DFT results

At the r2SCAN+rVV10 level, Al(111) with Pt on 1/4 of the lattice sites of the first layer (remark: the added element's arrangement is assumed) shows a d-band center of surface-layer Pt relative to the Fermi level of -3.41 eV.